A H_i center in Y2OS2 [P21/c] was studied in HSE, where its (+/-) CTL above the VBM equals 1.99 eV and its (+/-) CTL below the CBM equals 1.59 eV. A Va_Te center in cadmium(II) telluride [P6422] was studied in r²SCAN+rVV10 with HSE06 band edges (remark: further charges may be stable), where its (2+/0) CTL above the VBM equals 0.89 eV and its (2+/0) CTL below the CBM equals 0.03 eV.